First-principles data

[r²SCAN+rVV10] Si0.5Ge0.5(100)-(2×1), with one H on each dimer atom, etch step (*Ge)(*Si)(*SiH)GeH + HCl(g) → (*Si)(*SiH)GeHCl + *GeH (HCl breaking the Ge-Ge back bond), at the Ge that starts bonded to H at 1.54, Si at 2.40, Si at 2.46 and Ge at 2.44 Å, whose 2.44 Å bond breaks, 1.22 nm² cell (remark: its k-points omit Γ, so the gap may be too wide; one random arrangement of the alloy): highest occupied level of the slab (before the step, relative to vacuum) = -5.06 eV, lowest unoccupied level of the slab (before the step, relative to vacuum) = -3.38 eV, highest occupied level of the slab (after the step, with any gaseous product gone, relative to vacuum) = -5.39 eV, lowest unoccupied level of the slab (after the step, with any gaseous product gone, relative to vacuum) = -3.62 eV
[r²SCAN+rVV10] bare AlN(10-10), etch step CCl4(g) → CCl3 (on 2 Al) + Cl (on 1 Al), where the CCl3 is held only through its Cl, with no bond from its C to the surface (CCl4 breaking its C-Cl bond), 0.93 nm² cell: highest occupied level of the slab (before the step, relative to vacuum) = -5.84 eV, lowest unoccupied level of the slab (before the step, relative to vacuum) = -2.73 eV, change in the cell's outward dipole (at the transition state, from the surface before the step) = 0.37 e Å
[r²SCAN+rVV10] hydroxylated monoclinic HfO2(001), with 7.6 bridging OH per nm², reaction O-H* + SiH2(NEt2)2 → O-SiH2(NEt2)* + HNEt2 (first ligand exchange), 1.06 nm² cell: highest occupied level of the slab (before the step, relative to vacuum) = -7.11 eV, lowest unoccupied level of the slab (before the step, relative to vacuum) = -2.31 eV, highest occupied level of the slab (after the step, with any gaseous product gone, relative to vacuum) = -6.26 eV, lowest unoccupied level of the slab (after the step, with any gaseous product gone, relative to vacuum) = -2.24 eV
[r²SCAN+rVV10] clean rutile GeO2(110) surface, etch step *GeBr3 + HBr(g) → *GeBr3-Br + H (on 1 O) (HBr splitting its H-Br bond; once the site has reacted with 3 HBr), 1.07 nm² surface cell (remark: sensitive to the slab's thickness): highest occupied level of the slab (before the step, relative to vacuum) = -7.59 eV, lowest unoccupied level of the slab (before the step, relative to vacuum) = -5.43 eV
[r²SCAN+rVV10] dried amorphous SiO2, with strained, exposed Si and 1.4 free OH per nm², reaction O-H* + InMe3 → O-InMe2* + CH4 (first ligand exchange), 1.45 nm² cell (remark: one patch of a glass that a learned potential made): highest occupied level of the slab (before the step, relative to vacuum) = -8.00 eV, lowest unoccupied level of the slab (before the step, relative to vacuum) = -2.22 eV, change in the cell's outward dipole (at the transition state, from the surface before the step) = 0.13 e Å
[r²SCAN+rVV10] α-Al2O3(0001) bearing 15.3 bridging OH per nm² (hydroxylated), reaction O-H* + SnCl4 → O-SnCl3* + HCl (first ligand exchange), 1.37 nm² supercell: highest occupied level of the slab (before the step, relative to vacuum) = -5.57 eV, lowest unoccupied level of the slab (before the step, relative to vacuum) = -0.60 eV, highest occupied level of the slab (after the step, with any gaseous product gone, relative to vacuum) = -7.13 eV, lowest unoccupied level of the slab (after the step, with any gaseous product gone, relative to vacuum) = -2.82 eV
[r²SCAN+rVV10] hydroxylated monoclinic ZrO2(-111), with 4.5 bridging OH per nm², reaction O-H* + Ta(NMe2)5 → O-Ta(NMe2)4* + HNMe2 (first ligand exchange), 1.33 nm² supercell: highest occupied level of the slab (after the step, with any gaseous product gone, relative to vacuum) = -4.46 eV, lowest unoccupied level of the slab (after the step, with any gaseous product gone, relative to vacuum) = -1.79 eV, change in the cell's outward dipole (after the step, with any gaseous product gone, from the surface before the step) = 0.25 e Å
[r²SCAN+rVV10] adsorbate-free GaN(10-10), etch step CF3I(g) → CF3 (on 1 Ga) + I (on 1 Ga), where the CF3 is held only through its F, with no bond from its C to the surface (CF3I breaking its C-I bond), 0.99 nm² surface cell: highest occupied level of the slab (before the step, relative to vacuum) = -5.87 eV, lowest unoccupied level of the slab (before the step, relative to vacuum) = -3.95 eV, change in the cell's outward dipole (at the transition state, from the surface before the step) = -0.22 e Å